Calculated properties

| compound | theory | total energy with respect to the P4mm structure [meV per atom] |
|---|---|---|
| rhombohedral BaTiO3 | rSCAN | 0.07 |